Computed values

With rVV10, we obtain for a sheet of FeNiSe4 (C2/m) (2 layers) a WF of 5.30 eV. With DFT-r2SCAN, we obtain for Pb incorporated on the Au sublattice in ScAuSnS2Se (Cmcm) (1 in every 6 substituted) an a-axis length of 3.859 Å, a b lattice parameter of 14.21 Å, a lattice constant c of 10.39 Å, an average distance from the dopant site to its 2 nearest neighbors of 2.692 Å and a volume change per atom of 0.919 %. Calculations on MgAs4 (magnesium arsenide) (P21/c) with GW (G₀W₀@r2SCAN) yield a median energy of optical excitations of 4.345 eV. Calculations on the (10-10) surface of Ti2N (P-31m) (11.8 Å film) with DFT-PBEsol yield a WF of 3.27 eV. Calculations on the (110) surface plane of FePd2Au intermetallic (P4/mmm) (film thickness 7.8 Å) with DFT-r2SCAN yield a net magnetic moment μ of 1.00 μ_B/atom. With SevenNet-l3i5 (machine-learned potential), we obtain for the (0001) surface plane of Co2Sn3 intermetallic (P63/mmc) (film thickness 12.6 Å) a surface formation energy of 0.70 J m-2. With N12, we obtain for MoCo3Si5 (molybdenum cobalt silicide) (I-4m2) an electronic density of states near the Fermi level (within about 0.4 eV) of 0.324 states/eV per atom. Calculations on Ga incorporated on the Si sublattice in Y2RuFeSi2 (yttrium ruthenium iron silicide) (P-4m2) (1 in every 8 substituted) with DFT-PBEsol yield a substitution energy of 1.06 eV. With DFT-PBEsol, we obtain for TaNi (P4/nmm) an electronic density of states near the Fermi level (within about 0.4 eV) of 0.549 states/eV per atom, a Voigt–Reuss–Hill shear modulus of 87.24 GPa, a VRH Young's modulus of 232.4 GPa, an elastic constant C11 of 298.2 GPa, an elastic constant C12 of 205.3 GPa and an elastic constant C13 of 181.3 GPa. Calculations on the (001) surface plane of YAgS2 (yttrium silver sulfide) (P-421m) (film thickness 16.3 Å) with HISS yield a theoretical band-gap energy of 2.93 eV. With PBEsol+SOC, we obtain for the (100) surface plane of LiCe2O3H (Immm) (film thickness 3.4 Å) a net magnetic moment μ of 0.28 μ_B/atom. With rVV10, we obtain for a neutral S vacancy (next to 1 Mn) in MnTe2S6 (C2/m) (27-atom cell) a total spin magnetic moment of the cell of 9 μB and a largest atomic spin magnetic moment of 2.949 μB. Calculations on Zr incorporated on the Sc sublattice (next to 1 Co and 7 Ir) in Sc3Ir2Co intermetallic (P-3m1) (16.7% Zr-doped) with PBEsol+DMFT yield a maximum PM-phase persistent d-shell moment of 0.565 μB and a max. d-shell μ_inst of 1.481 μB. Calculations on BaMg3 (Fm-3m) with PET-MAD-S 1.6 (machine-learned potential) yield a formation energy of -0.01 eV per atom. With DFT-r2SCAN, we obtain for the (0001) surface plane of Ag3ZnIn3 intermetallic (P63/mmc) (film thickness 8.9 Å) a surface formation energy of 0.74 J m-2. With DFT-HSE06, we obtain for neutral interstitial Na in Na4UO5 (sodium uranium oxide) (I4/m) (40 atoms per supercell, pure elements as reference) (remark: doubtful: it includes the strain energy of another functional's geometry) an E_f of 1.44 eV. Calculations on the (001) surface plane of MgSnSi2O6 (C2/c) (film thickness 10.3 Å) with DFT (LDA) yield an ionization potential (IP) of 5.92 eV. Calculations on NaAg4Cl5 (sodium silver chloride) (I4/mmm) with vdW-DF-cx yield a theoretical Eg^dir of 2.593 eV. Calculations on Fe substituting for Zr in ZrS (P4/nmm) (1 in 16) with DFT-HSE06 (remark: doubtful: the cells may differ in a second way, such as a distortion that only some of them made, so their differences needn't come from the stated change) yield an electronic density of states near the Fermi level (within about 0.4 eV) of 0.382 states/eV per atom. Calculations on a film with its surfaces parallel to the (11-20) planes of ZnAlPS (~13 Å thick, indexed on the ordered crystal's axes) with DFT (LDA) yield an ionization potential (IP) of 5.93 eV. Calculations on WRhPt3Ni intermetallic (Cmcm) with PET-OMat-S (machine-learned potential) yield an atomic volume of 14.7 Å³ per atom. Calculations on ScPt3Al2 intermetallic (P63/mmc) with DFT-PBEsol yield a formation energy of -1.16 eV per atom. Calculations on Sn incorporated on the Bi sublattice in Sr2ZnAsBi (Cmc21) (1 in every 6 substituted) with DFT-r2SCAN yield an a-axis length of 4.410 Å, a b lattice parameter of 18.93 Å, a lattice constant c of 7.454 Å, an average distance from the dopant site to its 2 nearest neighbors of 2.637 Å and a volume change per atom of -0.018 %. Calculations on the (001) surface plane of Sc2ZnN (scandium zinc nitride) (Cmcm) (film thickness 6.6 Å) with DFT-PBEsol yield a theoretical band-gap energy of 0.00 eV. Calculations on neutral C at an interstitial site in Mg14YSn intermetallic (Amm2) (32 atoms per supercell, pure elements as reference) with DFT-HSE06 (remark: doubtful: it includes the strain energy of another functional's geometry) yield an E_f of 0.49 eV. With r2SCAN+SOC, we obtain for CaLaPTe (R3m) (remark: doubtful: it includes the strain energy of another functional's geometry) a formation energy of -1.82 eV per atom. With DFT-r2SCAN, we obtain for LaZnGe (lanthanum zinc germanide) (Cmcm) a theoretical band-gap energy of 0.00 eV. Calculations on Al incorporated on the Ge sublattice (site 4 of 8) in SnGe8C (Cm) (1 in every 24 substituted) with r2SCAN+rVV10+SOC yield an electronic density of states near the Fermi level (within about 0.4 eV) of 0.116 states/eV per atom. Calculations on a neutral Na vacancy (site 2 of 2) in Na2BiInSe4 (P2/m) (32-atom cell, from the pure elements) with DFT-HSE06 (remark: doubtful: it includes the strain energy of another functional's geometry) yield an E_f of 3.05 eV. Calculations on the (001) surface plane of Y3Pt intermetallic (Pnma) (film thickness 16.1 Å) with r2SCAN+rVV10 yield a theoretical band-gap energy of 0.00 eV. With DFT-r2SCAN, we obtain for Ag4Co3IrTe8 (R-3m) a density ρ of 7.354 g cm⁻³, an average nearest-neighbor distance ⟨dNN⟩ of 2.597 Å, an a-axis length of 7.727 Å, a lattice constant c of 23.86 Å, an average distance from Ir to its 6 nearest neighbors of 2.638 Å and an average distance from Co to its 6 nearest neighbors of 2.570 Å. With DFT-r2SCAN, we obtain for the (010) surface of BiGaSe3 (P21/m) (15.6 Å film) (remark: doubtful: the cells may differ in a second way, such as a distortion that only some of them made, so their differences needn't come from the stated change) an electron affinity χ of 4.21 eV.